Simulation summary

gallium(III) nitride, Mg–Li defect pair (Mg_Ga–Li_Ga), charge -1, spin 1, about Cs symmetry, nucleus: Ga with 4 N at 1.92 to 1.96 Å, 1.92 Å from the atom with the most spin, mean of 2 alike | DD-PBE0 on HSE06 geometries | quadrupole coupling eQVzz/h of ⁶⁹Ga: 10.1 MHz | net spin on the atom (in its Voronoi cell): -0.004 electrons